{"compound": "In₂AlP₃", "space_group": "P3̄m1, No. 164", "system": "P3m1 ordering, 17% unlike pairs", "method": "LDA", "remark": "doubtful: it includes the strain energy of another functional's geometry", "energy relative to the P-3m1 order with 33% unlike pairs [meV/atom]": 4.285}
{"compound": "CaF₂", "space_group": "Fm3̄m, No. 225", "system": "(001) biaxial strain, ε∥ = -3%, ε⊥ = 0", "method": "PBEsol", "mean distance to the nearest neighbour [Å]": 2.303, "shortest distance from F to its first shell of neighbours [Å]": 2.303, "longest distance from F to its first shell of neighbours [Å]": 2.303}
{"compound": "SnC", "space_group": "P3m1", "method": "LDA", "density of states within about 0.2 eV of the Fermi level [states/eV per atom]": 0.234}
{"compound": "EuRh₄B", "space_group": "P6/mmm, No. 191", "method": "PBE+U", "net moment [μB/atom]": 1.10}